Simulation summary

1. Rb3Ag3P2 (space group R-3m), temperature: 300, mass of: Rb, mass: 23.0: Boltzmann equation in r2SCAN, with Rb's mass set to 23 coherence fraction κ_C/(κ_P + κ_C) at room temperature from r2SCAN BTE calculations with one element's mass modified 14.48 %, 4-phonon to total scattering rate ratio τ_4ph⁻¹/τ_tot⁻¹ for heat-carrying modes with one element's mass rescaled (phonon BTE, r2SCAN, 300 K) 18.2 %, mean free path Λ_50 at which the normalized cumulative κ_lat reaches 0.5 (r²SCAN BTE, one element's mass modified, T = 300 K) 11.2 nm, lattice thermal conductivity along the a axis at room temperature from the Boltzmann transport equation in r2SCAN with the atomic mass of one element changed 0.89 W/m-K, b-axis lattice thermal conductivity at room temperature (BTE, r2SCAN) with the atomic mass of one element changed 0.89 W/m-K, lattice thermal conductivity along the c axis at room temperature (BTE, r2SCAN, one element's mass modified) 0.77 W/m-K
2. LiTi2S4 (space group C2/m): r2SCAN+rVV10 shear elastic modulus 39 GPa, Young's modulus (Y) 94 GPa